DFT results

O vacancy with added F near the amorphous La2O3/amorphous SiO2 interface, depth in a-La2O3 = 6.1 Å, relative to interface 1 by TASK (remark: one site in one model; includes a wider rearrangement of the stack; involves a charge at which the stack's own anions bond to each other; the same calculation in HSE06 missed its lab check) -> transition level above valence band of amorphous La2O3 (+3/+1) 0.72 eV